Task: estimate the DFT (LDA) result for YTiO₃ [R3c] (remark: doubtful: it includes the strain energy of another functional's geometry).
Answer: ΔE_mix vs. R3̄c Ti₂O₃ and R3̄c Y₂O₃ 35.55 meV atom⁻¹